Calculations on a Pca2_1 ZrO₂ (011) slab in vacuum (8 cation layers) (polar axis c, at +1.5% biaxial strain, with 1 × (OH⁻ added on the positive face and H⁺ added on the negative face) per 39 Å² cell) with HSE06 on r2SCAN+rVV10 geometries (remark: this method missed its lab check; sensitive to the arrangement of H; the k-mesh can miss a band edge) yield an IP (bulk VBM, P⁺ surface) of 8.15 eV and an IE from the bulk valence band edge (P⁻ face) of 6.57 eV.

Calculations on a Pca2_1 HfO₂ (010) slab in vacuum (6 cation layers) (polar axis c, with 2 × (O replaced by 2 F) on each face per 26 Å² cell) with one-shot HSE06 on r2SCAN+rVV10 orbitals and geometries (remark: not checked against measurements; the k-mesh can miss a band edge) yield an IP (average of both sides) of 8.31 eV, a χ (mean of both faces) of 2.29 eV and a calculated bandgap energy (counting any surface states) of 6.0 eV.

With r2SCAN+rVV10, we obtain for a free-standing (010) slab of nonpolar orthorhombic (Pbcn) Hf₀.₅Zr₀.₅O₂ with 4 cation layers (indexed on a 4.9 × 5.7 × 5.2 Å cell, Hf and Zr in alternate planes, bare) (remark: the same calculation in HSE06 missed its lab check; the k-mesh can miss a band edge) an IE from the bulk valence band edge (higher-E_vac face) of 7.98 eV and an IP (bulk VBM, lower-vacuum-level side) of 7.81 eV.